Ni2Te3O8 [C2/c] was studied in r2SCAN+U, where its RMS atomic displacement (O, a axis, 298 K) equals 0.097 Å, its rms vibrational amplitude of O in the b direction at 298 K equals 0.099 Å and its rms displacement of O along c at 298 K equals 0.089 Å.